DFT results

Ba$_3$CeTe$_7$ in Imm2 by r²SCAN+rVV10 → shear modulus μ 15 GPa, tensile modulus 38 GPa
wolframite-type magnesium tungstate, temperature: 300, grain: 20 by DFT-PBEsol → PBEsol phonon thermal conductivity in the c direction at 300 K from the Boltzmann transport equation 9.54 W/m·K
Ag$_2$CdSiSe$_2$S$_2$ in C2 by r²SCAN, of the electrons alone, at long wavelengths → linear birefringence 0.054, optical index n 2.544
Al$_2$MoO$_6$ in P4$_2$/mnm by QSGW with the vertex → E$_g$ (QSGW with vertex corrections) 3.21 eV, vertex-corrected QSGW direct band gap 3.21 eV